Computed values

When open-framework Si (Si24) (Cmcm) (shear strain of +3.38% between the [010] and [100] directions) is calculated with SCC-DFTB (tight binding), the energy relative to the unstrained cell is 4.030 meV/atom and the shear stress is 1.736 GPa. We ran rev-vdW-DF2 on SnTa2ZrSe8 (P2/m) (uniaxial strain ε = -1% along [010]) and found that its energy relative to the unstrained cell is 0.679 meV/atom and its uniaxial stress, positive in tension is -0.949 GPa. We ran PET-OMat-S (machine-learned potential) on Ba2PtCu (R3m) (-0.75% biaxial strain in the (0001) plane) and found that its energy relative to the unstrained cell is 1.022 meV/atom and its mean in-plane stress, positive in tension is -0.577 GPa. We ran GGA-PBEsol on Ta2HgO6 (P4_2/mnm) (under biaxial strain of -3% in the (001) plane) and found that its energy relative to the unstrained cell is 16.71 meV/atom and its mean in-plane stress, positive in tension is -6.694 GPa. We ran r2SCAN meta-GGA on HgSn2Pb2S5 (Cm) (ε_biax = +1.5% in the (001) plane, all other strains zero) and found that its energy relative to the unstrained cell is 2.731 meV/atom and its mean in-plane stress, positive in tension is 1.159 GPa. We ran r2SCAN meta-GGA on Fe6Ga2N (P4/mmm) (+2.4% biaxial strain in the (001) plane, other dimensions held) (remark: doubtful) and found that its energy relative to the unstrained cell is 15.75 meV/atom and its mean in-plane stress, positive in tension is 8.233 GPa. We ran MACE-MPA-0 (machine-learned potential) on EuFCl (P4/nmm) (uniaxial strain ε = +2% along [001]) and found that its energy relative to the unstrained cell is 1.151 meV/atom and its uniaxial stress, positive in tension is 0.860 GPa. We ran SevenNet-0 (machine-learned potential) on Al3Np (Pm-3m) (uniaxial strain ε = +4.5% along [110]) (remark: not the ground state) and found that its energy relative to the unstrained cell is 6.560 meV/atom and its uniaxial stress, positive in tension is 2.306 GPa. We ran BLYP on Ca5Bi2O2 (P4/mmm) (+1.2% biaxial strain in the (001) plane) and found that its energy relative to the unstrained cell is 2.285 meV/atom and its mean in-plane stress, positive in tension is 1.308 GPa. We ran rigid-ion Morse (force field) on spinel Ni2GeO4 (uniaxial strain ε = -1.5% along [110]) and found that its energy relative to the unstrained cell is 1.833 meV/atom and its uniaxial stress, positive in tension is -3.894 GPa. We ran GGA-PBEsol on CuAgHgSnTe4 (I-4) (+2.25% biaxial strain in the (001) plane) and found that its energy relative to the unstrained cell is 6.539 meV/atom and its mean in-plane stress, positive in tension is 1.554 GPa. When huanzalaite (WMgO4) (uniaxial strain ε = -1% along [010]) is calculated with PET-OMAD-S+D3(BJ) (machine-learned potential), the energy relative to the unstrained cell is 0.530 meV/atom and the uniaxial stress, positive in tension is -1.631 GPa. When Ta8Nb3 (C2/m) (-2% biaxial strain in the (001) plane) is calculated with SevenNet-l3i5 (machine-learned potential), the energy relative to the unstrained cell is 4.964 meV/atom and the mean in-plane stress, positive in tension is -2.311 GPa. We ran MACE-MPA-0 (machine-learned potential) on Ge5Si8C (R3m) (ε_biax = -3% in the (0001) plane, all other strains zero) and found that its energy relative to the unstrained cell is 24.57 meV/atom and its mean in-plane stress, positive in tension is -6.983 GPa. We ran MACE-MPA-0 (machine-learned potential) on PtIrGe2Si2 (R-3m) (under biaxial strain of +1.2% in the (0001) plane) and found that its energy relative to the unstrained cell is 2.379 meV/atom and its mean in-plane stress, positive in tension is 1.889 GPa. We ran r2SCAN+SOC on Ga2Pd4Mg3 (P-3m1) (under biaxial strain of -2.4% in the (0001) plane) (remark: doubtful) and found that its energy relative to the unstrained cell is 13.92 meV/atom. When HgZn4S2Se3 (R3m) (-0.8% biaxial strain in the (10-10) plane) is calculated with Stillinger-Weber (force field), the energy relative to the unstrained cell is 1.073 meV/atom and the mean in-plane stress, positive in tension is -0.944 GPa. We ran PET-OMat-S (machine-learned potential) on CsIO3 (R3m) (under biaxial strain of -2.4% in the (0001) plane) and found that its energy relative to the unstrained cell is 3.852 meV/atom and its mean in-plane stress, positive in tension is -1.216 GPa. We ran PET-OMat-S (machine-learned potential) on CoPt2Cu3 (Pmmm) (+1% biaxial strain in the (001) plane) and found that its energy relative to the unstrained cell is 2.438 meV/atom and its mean in-plane stress, positive in tension is 2.965 GPa. When AlInPAs (P3m1) (uniaxial strain ε = -3% along [1-100]) is calculated with PET-OMAD-S+D3(BJ) (machine-learned potential), the energy relative to the unstrained cell is 5.242 meV/atom and the uniaxial stress, positive in tension is -2.365 GPa. When LaAgIn5 (P4/mmm) (-1.5% biaxial strain in the (001) plane) is calculated with HSE06 hybrid DFT, the energy relative to the unstrained cell is 2.806 meV/atom and the mean in-plane stress, positive in tension is -1.271 GPa. When Pt4Ru4Mo4W3Ta (Immm) (under biaxial strain of -3% in the (001) plane) is calculated with r2SCAN meta-GGA (remark: doubtful), the energy relative to the unstrained cell is 46.16 meV/atom. When Hg4BeSe5 (I-4) (under biaxial strain of -0.8% in the (100) plane) is calculated with GGA-PBEsol, the energy relative to the unstrained cell is 0.616 meV/atom and the mean in-plane stress, positive in tension is -0.475 GPa. When Pt7Zr (Fm-3m) (uniaxial strain ε = -3% along [111]) is calculated with GFN1-xTB (tight binding), the energy relative to the unstrained cell is 2.513 meV/atom and the uniaxial stress, positive in tension is -1.892 GPa.